{"compound": "decomposition of adsorbed CH3NH to adsorbed CH3 and adsorbed NH on Al/Sc-terminated Al3Sc(111)", "method": "r²SCAN+rVV10//rev-vdW-DF2", "remark": "the same calculation in rev-vdW-DF2 missed its lab check", "activation barrier from the adsorbed reactant [eV]": 1.33}